Computed values

Task: estimate the HSEsol result for Eu2H3Br [P-3m1].
Answer: largest spin moment on one atom 6.712 μB

Task: estimate the r²SCAN result for CaV2O5 [P2_1/m].
Answer: largest spin moment on one atom 0.768 μB

Q: What does HSE give for the SrCuNiF6(100) surface [C2] (5.4 Å film)?
A: The largest spin moment on one atom is 1.756 μB.

Task: estimate the GAM result for Pd on the Ni site in dinickel orthosilicate spinel (1 in 8).
Answer: largest spin moment on one atom 1.548 μB